Computed values

| Compound | Space group | System | Theory | Remark | Result |
|---|---|---|---|---|---|
| BeFeCoSi | F-43m | (110) facet, slab thickness = 3.8 Å | LDA | doubtful: it includes the strain energy of another functional's geometry | surface formation energy 3.16 J m-2 |
| GeSiO4 | P21 | - | PBEsol | - | volume 14.8 Å^3/atom |
| InGaPSb | R3m | (11-20) facet, slab thickness = 6.4 Å | LDA | - | electron affinity 4.81 eV |
| Al2AsBi | P3m1 | (11-20) facet, slab thickness = 10.7 Å | B3LYP | - | electron affinity 3.28 eV |
| AlCu | P-6m2 | (11-20) facet, slab thickness = 8.3 Å | PBEsol | - | workfunction 4.18 eV |
| MgZnSe2 | P3m1 | neutral Mg vacancy, 36-atom cell, from the pure elements | PBEsol | - | E_f 4.77 eV |
| Cu3SbSe4 | I-42m | (100) surface, 5.6 Å film | r2SCAN | - | workfunction 5.34 eV |
| SiC | Imm2 | In substituting for Si (site 2 of 3), 1 in 15 | PBEsol+D3(BJ) | doubtful: it includes the strain energy of another functional's geometry | substitution energy E_sub 2.10 eV |
| ZrTi3Si4 | Pm | Zr_Ti× (site 2 of 3), 32-atom supercell | LDA | - | electronic density of states near the Fermi level (within about 0.4 eV) 0.396 states/eV per atom |
| ScTaC2 | R-3m | (11-20) facet, slab thickness = 4.8 Å | PBEsol | - | average nearest-neighbor distance 2.154 Å; distance between the top and bottom atomic planes of the slab 3.147 Å; shortest interatomic contact 2.104 Å |
| Ti3SnS8 | P-3m1 | atomically thin sheet, layer count 1 | PBE+rVV10L | - | workfunction 6.05 eV |
| antiperovskite Ca3PbO | - | - | LDA | doubtful | speed of sound (longitudinal, polycrystalline) 5.022 km s⁻¹; transverse elastic wave velocity in the polycrystal 3.123 km s⁻¹; Debye temperature from elastic wave velocities 369.9 K |
| cubic strontium nickel tungstate | - | - | PBEsol | doubtful | hole eff. mass (directional harmonic avg.) 0.696 m₀ |
| indium monotelluride | - | atomically thin sheet | LDA | - | calculated largest energy gap near the Fermi level 1.192 eV; calculated highest occupied to lowest unoccupied eigenvalue gap 1.192 eV |
| HfZrTi2O8 | C222 | neutral Ti vacancy, 36-atom cell | PBEsol | doubtful | largest local spin magnetic moment μ_spin 0.522 μB |
| YScInN3 | P3m1 | (11-20) facet, slab thickness = 8.4 Å | PBE | - | electron affinity 2.84 eV |